First-principles data

formula  symmetry  method  electron effective mass [m₀]
CdGa4P4Se  R3m, #160  DFT-PBEsol  0.10